SnGeSi4 (Imm2) (biaxially strained by +1% in the (001) plane) was studied in HSE06@PBE, where its theoretical band gap equals 0.79 eV. Ge2SiN4 (P2_1/m) was studied in DFT-LDA, where its lattice constant a equals 7.834 Å, its lattice constant b equals 3.005 Å, its lattice constant c equals 7.865 Å, its density equals 4.730 g/cm³, its mean distance to the nearest neighbour equals 1.768 Å and its β of the conventional cell equals 119.6 °.